ScTaC2 (scandium tantalum carbide) in No. 166 by RPA on RPBE's orbitals, for r2SCAN's lowest face => RPA surface energy 1.87 J/m²
La3HgO (lanthanum mercury oxide) in No. 74, (010) surface plane by r2SCAN+rVV10 => surface energy σ 1.05 J/m²
SrLuCuSe3 (strontium lutetium copper selenide) in No. 63, (011) surface plane by r2SCAN meta-GGA => surface energy σ 0.50 J/m²
ScSbTe3 in R3m by r2SCAN+rVV10 => formation energy -0.77 eV/atom
Cu3SnP7 in P21/m by r2SCAN meta-GGA => electron effective mass in the lightest direction 0.22 m0, maximum directional electron effective mass 1.19 m0, vertical energy gap from the conduction band edge to the next band up 0.44 eV, minimum CB to CB+1 separation ΔE_min around the CBM 0.30 eV, splitting between the spin-up and spin-down conduction band minima 0.00 eV, minimum eigenvalue of the hole effective-mass tensor 0.31 m0
AlB2-type titanium diboride, (10-11) surface plane by the study of adsorption in BEEF-vdW (on RPBE's structures) => BEEF-vdW ensemble spread in ΔE_ads(CO) 0.17 eV
ThNiSi (thorium nickel silicide) in No. 109 by r2SCAN meta-GGA => shear modulus of elasticity 42 GPa, elastic modulus (E) 113 GPa
Ag8TiS6 (silver titanium sulfide) in No. 33 by r2SCAN meta-GGA => ion-clamped dielectric constant (r²SCAN) 9.01
BaEuN2 (barium europium nitride) in No. 12 by r2SCAN+rVV10 => elongation of the Wulff polyhedron 1, equilibrium crystal shape (ECS) flatness 1.13, fraction of the Wulff shape covered by the predominant {hkl} family 44 %, average surface energy of the equilibrium crystal shape 0.695 J/m², formation energy E_f of 5 nm NPs -0.766 eV/atom, sphericity Ψ of the equilibrium particle shape 0.89
ordered CdSiAs1.5P0.5 in No. 5, (30-1) surface plane by r2SCAN+rVV10 => surface energy σ 0.83 J/m²
intermetallic Hf4Ru5In in No. 166 by r2SCAN meta-GGA => V/N 16.7 A^3/atom
CoPt3Si8 (cobalt platinum silicide) in No. 221 by r2SCAN meta-GGA => surface energy of the most stable facet and termination 0.95 J/m², Φ (lowest-energy face, lowest-energy termination) 4.69 eV